First-principles data

With LDA, we obtain for WNi (space group P4/mmm) (+0.8% biaxial strain in the (001) plane) (remark: without LO-TO splitting) a highest-frequency Γ mode without LO–TO splitting of 223 cm-1.
Calculations on Ag6 Sb1 Si1 (space group Pmm2) with PBEsol yield a D_calc of 9.513 g/cm3, a mean nearest-neighbour distance of 2.843 Å, a unit-cell edge length a of 4.629 Å, a lattice parameter b of 5.925 Å, a unit-cell parameter c of 5.073 Å and a Si-site bond length averaged over the 12 nearest neighbours of 2.877 Å.
With PBE, we obtain for Al1 Bi2 O6 Ru1 (space group Pmm2) (on the lattice of Bi2RuFeO6) a net spin moment of 0.04 μ_B/atom.
With PBEsol, we obtain for As1 Li2 Nb1 O6 (space group R3) (+1.5% uniaxial strain along [0001]) (remark: doubtful) a harmonic average of the effective mass of holes over crystal directions of 2.704 m₀.